DFT results

| Formula | Case | Method | Remark | Shortest bond from adsorbate N to surface Hf [Å] | Shortest bond from adsorbate W to surface O [Å] | Shortest hydrogen bond (O-H···N, from the surface's H to the acceptor) [Å] | Largest change in W-N bond length on adsorption [Å] | Largest change in C-N bond length on adsorption [Å] | Largest change in C-H bond length on adsorption [Å] |
|---|---|---|---|---|---|---|---|---|---|
| W(NtBu)2(NMe2)2 adsorbed on hydroxylated monoclinic HfO2(-111), with 2.3 terminal OH and 2.3 bridging OH per nm² | coverage 0.57 per nm², intact | r²SCAN+rVV10 | at best metastable, as a reacted form is lower in r2SCAN+rVV10 | 2.31 | 2.18 | 2.07 | 0.205 | 0.029 | -0.017 |